Simulation summary

## CsInBr2 (cesium indium bromide) [C2/c], neutral Br vacancy defect, 32 atoms per supercell
DFT (LDA) results
net spin magnetization integrated over the cell: 1 μB
maximum local spin moment: 0.472 μB

## RbCrC2O6 [R-3], neutral native C interstitial, 40 atoms per supercell
DFT-PBEsol results
net spin magnetization integrated over the cell: 12 μB
maximum local spin moment: 2.508 μB

## Ba2TiRuO6 (barium titanium ruthenium oxide) [I4/mmm], neutral Ti-on-Ba antisite defect, 30 atoms per supercell
HSE03 results
net spin magnetization integrated over the cell: 4 μB
maximum local spin moment: 1.175 μB

## Cu2CoCrO4 [C2/m], N substituting for O (next to 3 Co and 1 Cu), 1 in 16
DFT-r2SCAN results
remark: doubtful
net spin magnetization integrated over the cell: 1 μB

## Co2AgCu2 [R3m], Al substituting for Cu (next to 6 Co and 6 Cu), 1 in 14
DFT-r2SCAN results
remark: doubtful
net spin magnetization integrated over the cell: 25.9 μB

## K2SrSnBr6 (potassium strontium tin bromide) [R3], substitutional Te on the Br site (site 2 of 2), 8.33% Te substitution
PBEsol+D3(BJ) results
net spin magnetization integrated over the cell: 1 μB
maximum local spin moment: 0.396 μB

## Co3Al3Si (cobalt aluminum silicide) [R-3m], neutral native Si interstitial, 28 atoms per supercell
DFT-HSE06 results
remark: doubtful
net spin magnetization integrated over the cell: 7.895 μB

## AuAgF5 [C2/c], Zn substituting for Ag, 1 in 4
DFT (LDA) results
net spin magnetization integrated over the cell: 0.999 μB
maximum local spin moment: 0.328 μB

## NaBa3BiO6 (sodium barium bismuth oxide) [R-3c], substitutional N on the O site, site fraction 1/24
DFT-PBEsol results
net spin magnetization integrated over the cell: 1 μB
maximum local spin moment: 0.711 μB

## ordered InP0.4As0.2Sb0.4 [F222], substitutional Fe on the In site (next to 4 Sb), site fraction 1/15
AM05 results
remark: doubtful: the moment doesn't fit the electron count, so bands are partly filled on this k-mesh
net spin magnetization integrated over the cell: 3.736 μB
maximum local spin moment: 2.926 μB

## CsClF6 [R-3], neutral H interstitial, 24 atoms per supercell
DFT-PBEsol results
net spin magnetization integrated over the cell: 1 μB
maximum local spin moment: 0.409 μB

## Mg2InPN4 [Pmn21], substitutional Ge on the In site, site fraction 1/8
DFT-PBEsol results
net spin magnetization integrated over the cell: 0.926 μB
maximum local spin moment: 0.099 μB

## Cs2NH5 [Cm], neutral H vacancy (site 1 of 4), 32-atom cell
optB86b-vdW results
net spin magnetization integrated over the cell: 1 μB
maximum local spin moment: 0.025 μB

## CsRb2Ag3As2 (cesium rubidium silver arsenide) [R-3m], neutral As vacancy defect, 32 atoms per supercell
DFT-PBEsol results
remark: doubtful
net spin magnetization integrated over the cell: 0.250 μB
maximum local spin moment: 0.010 μB

## MgZnO2 [C222], neutral Zn vacancy (site 1 of 2), 24-atom cell
PBEsol+SOC results
net spin magnetization integrated over the cell: 1.999 μB
maximum local spin moment: 0.386 μB
max. abs. orbital moment on a single atom: 0.002 μB

## orthorhombic indium monosulfide [Pnnm], substitutional Nb on the In site, site fraction 1/16
DD-RSH-CAM results
remark: doubtful
net spin magnetization integrated over the cell: 2 μB
maximum local spin moment: 1.107 μB

## CdI2-type hafnium disulfide, substitutional Zn on the Hf site, site fraction 1/9
r2SCAN+D3(BJ) results
remark: doubtful: the moment doesn't fit the electron count, so bands are partly filled on this k-mesh
net spin magnetization integrated over the cell: 0.889 μB
maximum local spin moment: 0.115 μB

## ordered Ge0.875Si0.125 [P1], substitutional Mn on the Si site, site fraction 1/4
DFT (LDA) results
net spin magnetization integrated over the cell: 3.072 μB
maximum local spin moment: 3.811 μB

## AgAlSnSe4 (silver aluminum tin selenide) [I-4], substitutional I on the Se site, site fraction 1/20
DFT-r2SCAN results
net spin magnetization integrated over the cell: 1 μB
maximum local spin moment: 0.191 μB

## iron digermanide (FeGe2) [P42/mnm], neutral C interstitial, 24 atoms per supercell
AM05 results
remark: doubtful: the moment doesn't fit the electron count, so bands are partly filled on this k-mesh
net spin magnetization integrated over the cell: 0.730 μB
maximum local spin moment: 0.286 μB

## chalcopyrite silver indium telluride, substitutional Gd on the Ag site, site fraction 1/8
PBEsol+U results
remark: doubtful
net spin magnetization integrated over the cell: 7.627 μB
maximum local spin moment: 7.021 μB

## tetragonal SrTiO3 [I4/mcm], Ta substituting for Sr, 1 in 8
r2SCAN+rVV10 results
net spin magnetization integrated over the cell: 3 μB

## Cd2ZnSeTe2 [P3m1], Sb substituting for Te (site 3 of 4), 1 in 16
DFT-HSE06 results
remark: doubtful
net spin magnetization integrated over the cell: 0.000 μB
maximum local spin moment: 0.000 μB

## TlSbSe2 [P1], substitutional As on the Se site (site 2 of 4), site fraction 1/24
DFT (LDA) results
remark: doubtful: the moment doesn't fit the electron count, so bands are partly filled on this k-mesh
net spin magnetization integrated over the cell: 0.866 μB
maximum local spin moment: 0.406 μB

## K3Ag2F7 [Ccce], Cu substituting for Ag, 1 in 4
DFT-HSE06 results
net spin magnetization integrated over the cell: 0.003 μB
maximum local spin moment: 0.923 μB

## rock-salt lead telluride [Fm-3m], substitutional Ta on the Pb site, site fraction 1/16
PBEsol+SOC results
remark: doubtful: the moment doesn't fit the electron count, so bands are partly filled on this k-mesh
net spin magnetization integrated over the cell: 1.63 μB
maximum local spin moment: 1.041 μB
max. abs. orbital moment on a single atom: 0.490 μB

## Na5PuO6 (sodium plutonium oxide) [C2/m], substitutional P on the O site (site 1 of 2), site fraction 1/18
PBEsol+SOC results
remark: doubtful: the moment doesn't fit the electron count, so bands are partly filled on this k-mesh
net spin magnetization integrated over the cell: 3.635 μB
maximum local spin moment: 1.201 μB
max. abs. orbital moment on a single atom: 0.701 μB

## Mn2TiSe4 (manganese titanium selenide) [P1], substitutional I on the Se site (next to 3 Mn and 1 Ti), site fraction 1/20
HSE12s results
remark: doubtful
net spin magnetization integrated over the cell: 49 μB
maximum local spin moment: 4.569 μB

## bismuth tantalate (BiTaO4) [P-1], substitutional Ru on the Ta site (site 1 of 2), site fraction 1/4
DFT-r2SCAN results
net spin magnetization integrated over the cell: 3 μB

## NaLiSiH6 [P312], neutral Li vacancy defect, 72 atoms per supercell
vdW-DF-cx results
net spin magnetization integrated over the cell: 1 μB
maximum local spin moment: 0.038 μB

## ordered In0.2Ga0.2Al0.6N [Cm], substitutional C on the N site (next to 2 Al, 1 Ga and 1 In), site fraction 1/15
r2SCAN+rVV10 results
net spin magnetization integrated over the cell: 1 μB
maximum local spin moment: 0.386 μB

## ordered Ga0.875Al0.125As [Fmm2], substitutional Ti on the Ga site (site 1 of 3), site fraction 1/21
DFT-PBEsol results
net spin magnetization integrated over the cell: 0.998 μB
maximum local spin moment: 0.676 μB